Computed values

Co4Ni2Al3In3 intermetallic (space group I4/mmm) by PBEsol+SOC (remark: doubtful: it includes the strain energy of another functional's geometry) → energy of mixing ΔE_mix (reference states: Co2NiAl3 and Co2NiIn3, both in space group P4/mmm) 77.79 meV atom⁻¹